{"formula": "Zn3S2Te", "sg": "R3m", "case": "neutral tellurium vacancy defect, 24-atom cell, from the pure elements", "xc": "BLYP+D3(BJ)", "defect formation energy [eV]": 2.09}
{"formula": "Pt9AlSn2", "sg": "P4/mmm", "case": "neutral aluminum antisite on the tin site, 24-atom cell, from the pure elements", "xc": "LDA", "remark": "doubtful: it includes the strain energy of another functional's geometry", "defect formation energy [eV]": -0.84}
{"formula": "Ag2Cu3", "sg": "P42/m", "case": "neutral silver vacancy defect, 30-atom cell, Ag-rich", "xc": "MS-B86bl", "remark": "doubtful: it includes the strain energy of another functional's geometry", "defect formation energy [eV]": 0.98}
{"formula": "HgZn2Te3", "sg": "Cm", "case": "neutral tellurium antisite on the mercury site, 30-atom cell, from the pure elements", "xc": "PBEsol", "defect formation energy [eV]": 1.79}
{"formula": "TaSn2Pt2Se10", "sg": "P-3m1", "case": "neutral tantalum antisite on the tin site, 45-atom cell, from the pure elements", "xc": "r2SCAN+D3(BJ)-ATM", "defect formation energy [eV]": -1.22}
{"formula": "Mo12IrNiAl2", "sg": "Pmm2", "case": "neutral nitrogen interstitial defect, 32-atom cell, from the pure elements", "xc": "LDA", "remark": "doubtful: it includes the strain energy of another functional's geometry", "defect formation energy [eV]": -0.68}
{"formula": "WMo11", "sg": "Immm", "case": "neutral tungsten antisite on the molybdenum site (site 2 of 5), 24-atom cell, Mo-rich", "xc": "r2SCAN+SOC", "defect formation energy [eV]": 0.02}
{"formula": "SnGe4Si9", "sg": "R3m", "case": "neutral Ge-on-Si antisite (site 8 of 9), 42-atom cell, from the pure elements", "xc": "LDA", "remark": "doubtful: it includes the strain energy of another functional's geometry", "defect formation energy [eV]": -0.05}
{"formula": "RbGaPH", "sg": "P3m1", "case": "neutral rubidium vacancy defect, 36-atom cell, from the pure elements", "xc": "AM05", "remark": "doubtful: it includes the strain energy of another functional's geometry", "defect formation energy [eV]": 2.22}
{"formula": "CaCu6Sb4", "sg": "P3", "case": "neutral copper vacancy defect (10-fold site), 33-atom cell, from the pure elements", "xc": "PET-OMat-S (machine-learned potential)", "defect formation energy [eV]": 0.26}
{"formula": "CoTeBr", "sg": "Pmmn", "case": "neutral bromine antisite on the tellurium site, 24-atom cell, from the pure elements", "xc": "LDA", "remark": "doubtful: it includes the strain energy of another functional's geometry", "defect formation energy [eV]": -0.28}
{"formula": "Ti4Zr2C5", "sg": "R-3m", "case": "neutral titanium antisite on the zirconium site, 33-atom cell, from the pure elements", "xc": "r2SCAN+SOC", "remark": "doubtful: it includes the strain energy of another functional's geometry", "defect formation energy [eV]": 0.74}
{"formula": "VB2F8", "sg": "C2/m", "case": "neutral B vacancy, 33-atom cell, from the pure elements", "xc": "r2SCAN+rVV10", "remark": "doubtful: it includes the strain energy of another functional's geometry", "defect formation energy [eV]": 3.15}
{"formula": "HfTaNbC3", "sg": "P4mm", "case": "neutral C vacancy (next to 1 Hf, 4 Nb and 1 Ta), 48-atom cell, from the pure elements", "xc": "r2SCAN+SOC", "remark": "doubtful: it includes the strain energy of another functional's geometry", "defect formation energy [eV]": 0.74}
{"formula": "MgHg2Zn5S8", "sg": "P3m1", "case": "neutral mercury vacancy defect (site 1 of 2), 48-atom cell, from the pure elements", "xc": "BEEF-vdW", "remark": "doubtful: it includes the strain energy of another functional's geometry", "defect formation energy [eV]": 1.31}
{"formula": "Ge2SnF8", "case": "neutral tin antisite on the germanium site in a sheet, 33-atom cell, from the pure elements", "xc": "r2SCAN+rVV10", "defect formation energy [eV]": -0.90}